{"compound": "monoclinic hafnium oxide", "space_group": "#14", "system": "Nb at the Hf position adjacent to the O vacancy, charge +2, spin 1/2, on the O site with 3 Hf at a mean 2.08 Å, about C1 symmetry, nucleus: O with 1 Nb at 2.02 Å and 3 Hf at 2.17 to 2.30 Å, 2.02 Å from the atom with the most spin", "method": "r2SCAN on HSE06 geometries", "quadrupole coupling eQVzz/h of ¹⁷O [MHz]": 1.48, "net spin on the atom (in its Voronoi cell) [electrons]": 0.023}
{"compound": "α-alumina", "space_group": "#167", "system": "C at the O position adjacent to F at the O position, charge 0, spin 1/2, about C1 symmetry, nucleus: O with 4 Al at 1.84 to 1.97 Å, 2.86 Å from the atom with the most spin", "method": "r2SCAN on HSE06 geometries", "quadrupole coupling eQVzz/h of ¹⁷O [MHz]": 2.30, "net spin on the atom (in its Voronoi cell) [electrons]": 0.021}
{"compound": "HZO", "space_group": "#7", "system": "Al at the Zr position adjacent to W at the Hf position, polar orthorhombic phase, Hf and Zr in alternate (001) planes, charge -2, spin 3/2, about C1 symmetry, nucleus: O with 1 Hf at 2.03 Å and 2 Zr at 2.03 to 2.14 Å, 2.89 Å from the atom with the most spin", "method": "PBEsol on HSE06 geometries", "remark": "the sign means little, as η is near 1", "quadrupole coupling eQVzz/h of ¹⁷O [MHz]": 0.78}
{"compound": "m-zirconia", "system": "Sc at the Zr position, charge 0, spin 1/2, about C1 symmetry, nucleus: O with 2 Zr at 2.02 to 2.05 Å and 1 Sc at 2.15 Å, 2.74 Å from the atom with the most spin", "method": "r2SCAN on HSE06 geometries", "remark": "a lower, rearranged state exists", "quadrupole coupling eQVzz/h of ¹⁷O [MHz]": 0.98, "net spin on the atom (in its Voronoi cell) [electrons]": 0.047}